Calculated properties

We ran a mean-field microkinetic model on optB88-vdW//rev-vdW-DF2 (worse than guessing on published processes) on AB-type Ir-on-Ir(211) thermal ALD (A = Ir(acac)3, B = HCOOH) (doses: 10 Pa for 2 s then 100 Pa for 10 s, with 5 s purges, acac: acetylacetonate) (remark: this model missed its lab check; every site acts as a step edge in the model; the model has no sink for the precursor's carbon, so any that stays limits growth; self-limited growth) and found that its net Ir growth per cycle (400 °C) is 0.89 atoms/nm².